compound  space group  method  result
tetragonal ordered Zr0.5Ti0.5Ga  P4/mmm  r2SCAN meta-GGA  elastic stiffness C11 173 GPa; elastic stiffness C12 82.4 GPa; elastic stiffness C13 79.0 GPa; elastic stiffness C33 189 GPa; elastic stiffness C44 101 GPa; elastic stiffness C66 69.7 GPa
triclinic Nd4PdO7  P-1  r2SCAN meta-GGA  elastic stiffness C45 -5.8 GPa; elastic stiffness C46 -7.2 GPa; elastic stiffness C56 -2.0 GPa
orthorhombic ZrTi2As  Cmcm  r2SCAN meta-GGA  elastic stiffness C44 78.4 GPa; elastic stiffness C55 84.8 GPa; elastic stiffness C66 86.5 GPa
vacancy-ordered double perovskite rubidium hexachlorotellurate  -  r2SCAN+rVV10  elastic stiffness C11 27.2 GPa; elastic stiffness C12 13.3 GPa; elastic stiffness C44 11.7 GPa
monoclinic SrGeO3 (strontium germanate)  P21/c  r2SCAN meta-GGA  elastic stiffness C44 29.5 GPa; elastic stiffness C55 14.3 GPa; elastic stiffness C66 41.3 GPa; elastic stiffness C15 12.8 GPa; elastic stiffness C25 10.1 GPa; elastic stiffness C35 15.9 GPa
monoclinic Ca2Rh2Zn3Ga  Cm  r2SCAN meta-GGA  elastic stiffness C44 50.5 GPa; elastic stiffness C55 22.8 GPa; elastic stiffness C66 27.5 GPa; elastic stiffness C15 -2.8 GPa; elastic stiffness C25 2.6 GPa; elastic stiffness C35 6.5 GPa
orthorhombic Li2SO4 (lithium sulfate)  Cmcm  r2SCAN meta-GGA  elastic stiffness C11 109 GPa; elastic stiffness C12 30.0 GPa; elastic stiffness C13 25.2 GPa; elastic stiffness C22 115 GPa; elastic stiffness C23 45.0 GPa; elastic stiffness C33 145 GPa
VWTe4  Cm  r2SCAN+rVV10  elastic stiffness C44 41.3 GPa; elastic stiffness C55 17.8 GPa; elastic stiffness C66 33.2 GPa; elastic stiffness C15 0.5 GPa; elastic stiffness C25 -2.1 GPa; elastic stiffness C35 -33.4 GPa